Computed values

Task: estimate the r2SCAN+SOC result for holes in Se2S [P21].
Answer: thermopower S with 1e+18 carriers/cm³ at 600 K 614 uV/K, thermopower S with 1e+19 carriers/cm³ at 600 K 418 uV/K, thermopower S with 1e+20 carriers/cm³ at 600 K 234 uV/K and thermopower S with 1e+21 carriers/cm³ at 600 K 113 uV/K